Computed values

CaTlSbCl6(11-20) slab (#149), film 14.0 angstroms in thickness by r2SCAN meta-GGA → electron affinity 3.49 eV